First-principles data

A thin (0001)-oriented layer of Cr<sub>3</sub>N<sub>2</sub> (ca. 7 Å thick) was studied in r²SCAN, where its density of states within about 0.2 eV of the Fermi energy equals 0.904 states/eV per atom.
The (110) facet of tetragonal Nb<sub>8</sub>Au [I4/mmm] (slab thickness = 13.7 Å) was studied in HISS, where its density of states within about 0.2 eV of the Fermi energy equals 0.778 states/eV per atom.
The (100) facet of tetragonal Ga<sub>2</sub>Sn<sub>2</sub>Bi [P4/mbm] (slab thickness = 8.6 Å) was studied in r²SCAN, where its density of states within about 0.2 eV of the Fermi energy equals 0.424 states/eV per atom.
The (110) facet of cubic Mn<sub>2</sub>FeGa (slab thickness = 4.0 Å) was studied in BEEF-vdW, where its density of states within about 0.2 eV of the Fermi energy equals 1.224 states/eV per atom, its spin polarization around the Fermi energy equals -32.91 % and its maximum site-projected spin moment equals 3.113 μ_B.